Crystal & Symmetry & System & Theory & Remark & Result \\
\hline
Pd$_{15}$S$_2$ & R$\bar{3}$ & - & r2SCAN meta-GGA & - & ρ$_{calc}$ 10.71 g/cm^3; energy relative to the most stable decomposition products 21 meV atom⁻¹; energy of cohesion 4.07 eV atom⁻¹; total DOS at the Fermi energy 0.57 per eV per atom \\
MgBi$_2$La$_4$O$_4$ & I4/mmm & - & r2SCAN meta-GGA & - & magnetization M 0.0 μB per atom \\
TiCuCsSeS$_2$ & Cmcm & - & r2SCAN+rVV10 & - & elastic shear modulus 26 GPa; elastic modulus 66 GPa \\
GdO (gadolinium(II) oxide) & P3m1 & - & r2SCAN+rVV10 & - & elastic shear modulus 35 GPa; elastic modulus 94 GPa \\
(100) RuSc$_3$Br$_4$ surface & Pnma & - & r2SCAN+rVV10 & - & specific surface energy 0.2 J m⁻² \\
Ga2ZrSe4 & P3m1 & (01-16) surface & r2SCAN meta-GGA & may be polar & specific surface energy 0.5 J m⁻² \\
V$_2$MgO$_5$ & Cmcm & - & r2SCAN+U+rVV10 & - & maximum atomic magnetic moment μ$_{max}$ 0.70 μ_B; magnetization 0.00 T; FM stabilisation energy against the most favourable competing order -3 meV per magnetic atom \\
Hg$_3$Ra$_5$Sb & Cmcm & - & r2SCAN+D4 & - & exfoliation energy normalised by in-plane area 33.1 meV Å⁻²; exfoliation energy without dispersion correction 27.7 meV Å⁻² \\
Bi$_2$Ca$_5$SrBaSiO$_6$ & Cmcm & - & HSE06 hybrid DFT & - & computed E$_{gap}$ 1.6 eV \\
Cd$_2$Ca$_6$As$_2$S$_5$ & R$\bar{3}$m & - & HSE06 hybrid DFT & - & computed min. direct gap 2.13 eV \\
AcBaS$_2$ & R$\bar{3}$m & - & r2SCAN meta-GGA & - & formation energy from the elements -2.4 eV atom⁻¹ \\
AlLaCaSiN$_4$ & Pca2$_1$ & - & HSE06 hybrid DFT & - & magnetization M 0.0 μB per atom \\
ReInN$_2$ & Imma & - & HSE06 hybrid DFT & - & computed E$_{gap}$ 0.0 eV \\
ZrPtBa$_3$Se$_2$S$_4$ & Cc & - & HSE06 hybrid DFT & - & computed min. direct gap 2.22 eV \\
(210) AgCsTe surface & Pmma & - & r2SCAN+rVV10 & - & specific surface energy 0.3 J m⁻² \\
V$_3$Tl$_2$HS$_6$ & P6$_3$/mcm & - & r2SCAN+rVV10 & - & atomic volume 19 Å^3/atom \\